When tin impurity at the CSL Σ5 (310)[001] symmetric tilt boundary in fcc gold (one Au atom replaced by solute per 0.54 nm² of GB, 1.1 Å from the boundary plane) is calculated with DFT-r2SCAN (remark: this method missed its lab check), the dopant or impurity segregation energy, bulk Au substitutional site as zero (negative if trapped) is -0.43 eV.